Calculated properties

Q: What does GGA-PBEsol give for a Ga$_\text{Ge}$ center (site 3 of 5) in trigonal ordered Sn$_{0.375}$Ge$_{0.3125}$Si$_{0.3125}$ [P3m1] (1 of 15 replaced)?
A: The substitution energy is 0.08 eV.

Task: estimate the r²SCAN result for Mo substituting for Cd in CdCN2 [R-3m] (1 in 8).
Answer: substitution energy 1.66 eV